{"compound": "rhombohedral Sr₃EuIrO₆", "space_group": "R3̄c", "method": "r2SCAN", "principal EFG component Vzz at the Ir site [×10²¹ V/m²]": 15.9, "(Vxx − Vyy)/Vzz at the Ir site": 0.00}
{"compound": "SrMgAgAu2", "space_group": "I-4m2", "method": "r2SCAN", "principal EFG component Vzz at the Au site [×10²¹ V/m²]": -24.6, "(Vxx − Vyy)/Vzz at the Au site": 0.35, "magnitude of the Au quadrupole coupling constant [MHz]": 325, "highest-frequency Au NQR line [MHz]": 166}
{"compound": "Au2AgGa", "space_group": "P4/mmm", "method": "r2SCAN", "principal EFG component Vzz at the Au site [×10²¹ V/m²]": -9.59, "(Vxx − Vyy)/Vzz at the Au site": 0.16, "magnitude of the Au quadrupole coupling constant [MHz]": 127, "highest-frequency Au NQR line [MHz]": 63.7}
{"compound": "KBa2IrO4", "space_group": "I4/mmm", "method": "r2SCAN", "principal EFG component Vzz at the Ir site [×10²¹ V/m²]": 26.7, "(Vxx − Vyy)/Vzz at the Ir site": 0.72, "magnitude of the Ir quadrupole coupling constant [MHz]": 526, "highest-frequency Ir NQR line [MHz]": 285}
{"compound": "tetragonal Nb₂AuIn", "space_group": "I4/mmm", "method": "r2SCAN", "principal EFG component Vzz at the Au site [×10²¹ V/m²]": -25.7, "(Vxx − Vyy)/Vzz at the Au site": 0.00}
{"compound": "monoclinic Hf₂PtCu", "space_group": "P2₁/m", "method": "r2SCAN", "principal EFG component Vzz at the Pt site [×10²¹ V/m²]": 26.4, "(Vxx − Vyy)/Vzz at the Pt site": 0.06}
{"compound": "WNi3Pt4", "space_group": "I4/mmm", "method": "r2SCAN", "principal EFG component Vzz at the Pt site [×10²¹ V/m²]": 7.19, "(Vxx − Vyy)/Vzz at the Pt site": 0.20}
{"compound": "La6PtAu5", "space_group": "Immm", "method": "r2SCAN", "principal EFG component Vzz at the Pt site [×10²¹ V/m²]": 3.52, "(Vxx − Vyy)/Vzz at the Pt site": 0.61}
{"compound": "monoclinic RbAuGeS₃", "space_group": "C2/m", "method": "r2SCAN+rVV10", "principal EFG component Vzz at the Au site [×10²¹ V/m²]": -57.5, "(Vxx − Vyy)/Vzz at the Au site": 0.02}
{"compound": "hexagonal BaCa₃Ir", "space_group": "P6₃/mmc", "method": "r2SCAN", "principal EFG component Vzz at the Ba site [×10²¹ V/m²]": -0.51, "(Vxx − Vyy)/Vzz at the Ba site": 0.00, "magnitude of the Ba quadrupole coupling constant [MHz]": 2.93, "highest-frequency Ba NQR line [MHz]": 1.46, "(Vxx − Vyy)/Vzz at the Ca site": 0.54}
{"compound": "orthorhombic NiAuIn₂", "space_group": "Imm2", "method": "r2SCAN", "principal EFG component Vzz at the Au site [×10²¹ V/m²]": 12.7, "(Vxx − Vyy)/Vzz at the Au site": 0.92}
{"compound": "orthorhombic Ba₂AuZn", "space_group": "Amm2", "method": "r2SCAN", "principal EFG component Vzz at the Au site [×10²¹ V/m²]": -17.9, "(Vxx − Vyy)/Vzz at the Au site": 0.96, "magnitude of the Au quadrupole coupling constant [MHz]": 237, "highest-frequency Au NQR line [MHz]": 135}
{"compound": "K3AuSn4", "space_group": "Pmmn", "method": "r2SCAN", "principal EFG component Vzz at the Au site [×10²¹ V/m²]": -40.3, "(Vxx − Vyy)/Vzz at the Au site": 0.20, "magnitude of the Au quadrupole coupling constant [MHz]": 533, "highest-frequency Au NQR line [MHz]": 268}
{"compound": "Co3Pt2", "space_group": "Fdd2", "method": "r2SCAN", "principal EFG component Vzz at the Pt site [×10²¹ V/m²]": -4.44, "(Vxx − Vyy)/Vzz at the Pt site": 0.29}
{"compound": "ZrAu", "space_group": "P4/nmm", "method": "r2SCAN", "principal EFG component Vzz at the Au site [×10²¹ V/m²]": -17.3, "(Vxx − Vyy)/Vzz at the Au site": 0.00}
{"compound": "trigonal HgInTeI", "space_group": "P3m1", "method": "r2SCAN+rVV10", "principal EFG component Vzz at the Hg site [×10²¹ V/m²]": -24.9, "(Vxx − Vyy)/Vzz at the Hg site": 0.00, "magnitude of the Hg quadrupole coupling constant [MHz]": 233, "highest-frequency Hg NQR line [MHz]": 116}
{"compound": "orthorhombic La₃AuZn₃", "space_group": "Imm2", "method": "r2SCAN", "principal EFG component Vzz at the Au site [×10²¹ V/m²]": 43.1, "(Vxx − Vyy)/Vzz at the Au site": 0.19, "magnitude of the Au quadrupole coupling constant [MHz]": 569, "highest-frequency Au NQR line [MHz]": 286}
{"compound": "BaIrGe2", "space_group": "Cmcm", "method": "r2SCAN", "principal EFG component Vzz at the Ir site [×10²¹ V/m²]": 16.1, "(Vxx − Vyy)/Vzz at the Ir site": 0.51}
{"compound": "C13H11N3O2Os", "space_group": "P-1", "method": "r2SCAN+rVV10", "principal EFG component Vzz at the Os site [×10²¹ V/m²]": 10.5, "(Vxx − Vyy)/Vzz at the Os site": 0.39, "magnitude of the Os quadrupole coupling constant [MHz]": 217, "highest-frequency Os NQR line [MHz]": 111}
{"compound": "MgIr4", "space_group": "I4/m", "method": "r2SCAN", "principal EFG component Vzz at the Ir site [×10²¹ V/m²]": 7.44, "(Vxx − Vyy)/Vzz at the Ir site": 0.67}
{"compound": "trigonal Cs₄Au₆Se₅", "space_group": "P31m", "method": "r2SCAN+rVV10", "principal EFG component Vzz at the Au site [×10²¹ V/m²]": -48.2, "(Vxx − Vyy)/Vzz at the Au site": 0.12, "magnitude of the Au quadrupole coupling constant [MHz]": 638, "highest-frequency Au NQR line [MHz]": 320}
{"compound": "orthorhombic V₂PdPt", "space_group": "Cmmm", "method": "r2SCAN", "principal EFG component Vzz at the Pt site [×10²¹ V/m²]": 4.80, "(Vxx − Vyy)/Vzz at the Pt site": 0.14}
{"compound": "Ti2TaPt3", "space_group": "Imma", "method": "r2SCAN", "principal EFG component Vzz at the Ta site [×10²¹ V/m²]": -3.01, "magnitude of the Ta quadrupole coupling constant [MHz]": 231, "highest-frequency Ta NQR line [MHz]": 45.5}
{"compound": "orthorhombic Mg₅Pd₂Pt", "space_group": "Pbam", "method": "r2SCAN", "principal EFG component Vzz at the Pt site [×10²¹ V/m²]": -2.61, "(Vxx − Vyy)/Vzz at the Pt site": 0.44}
{"compound": "orthorhombic YHfPt", "space_group": "Pnma", "method": "r2SCAN", "principal EFG component Vzz at the Pt site [×10²¹ V/m²]": 26.4, "(Vxx − Vyy)/Vzz at the Pt site": 0.08}
{"compound": "tetragonal CaPt₂Si₂", "space_group": "I4/mmm", "method": "r2SCAN", "principal EFG component Vzz at the Pt site [×10²¹ V/m²]": -3.70, "(Vxx − Vyy)/Vzz at the Pt site": 0.00}
{"compound": "monoclinic TlFe₂AuI₈", "space_group": "C2/m", "method": "r2SCAN+U+rVV10", "principal EFG component Vzz at the Au site [×10²¹ V/m²]": -13.3, "(Vxx − Vyy)/Vzz at the Au site": 0.54}
{"compound": "monoclinic Rh₄IrCu", "space_group": "C2/m", "method": "r2SCAN", "principal EFG component Vzz at the Ir site [×10²¹ V/m²]": 3.99, "(Vxx − Vyy)/Vzz at the Ir site": 0.05, "magnitude of the Ir quadrupole coupling constant [MHz]": 78.7, "highest-frequency Ir NQR line [MHz]": 39.4}
{"compound": "orthorhombic La₂Pt₄Zn₅", "space_group": "Fmmm", "method": "r2SCAN", "principal EFG component Vzz at the Pt site [×10²¹ V/m²]": -11.0, "(Vxx − Vyy)/Vzz at the Pt site": 0.91}
{"compound": "SrPt2Au4", "space_group": "I4/mmm", "method": "r2SCAN", "principal EFG component Vzz at the Au site [×10²¹ V/m²]": 23.2, "(Vxx − Vyy)/Vzz at the Au site": 0.87, "magnitude of the Au quadrupole coupling constant [MHz]": 307, "highest-frequency Au NQR line [MHz]": 171}
{"compound": "monoclinic Pd₈Pt₂Ge", "space_group": "C2/m", "method": "r2SCAN", "principal EFG component Vzz at the Pt site [×10²¹ V/m²]": -5.00, "(Vxx − Vyy)/Vzz at the Pt site": 0.16}
{"compound": "Pd3Pt2Zn3", "space_group": "Immm", "method": "r2SCAN", "principal EFG component Vzz at the Pt site [×10²¹ V/m²]": 9.41, "(Vxx − Vyy)/Vzz at the Pt site": 0.35}